Crystal & Space group & Theory & CIELAB lightness L* & CIE a* & CIE 1976 b* coordinate & C* (CIELAB color) \\
\hline
Yb3SbBr3 & Pm-3m & r2SCAN+rVV10 & 53 & -3 & 2 & 4 \\
V2WCr & Fm-3m & r²SCAN & 81 & -1 & 1 & 1 \\
SrRh$_6$GeSb$_3$ & P$\bar{6}$m2 & r²SCAN & 77 & -2 & -1 & 2 \\
Hf$_4$C$_2$PS & P$\bar{6}$m2 & r²SCAN & 72 & 7 & 6 & 10 \\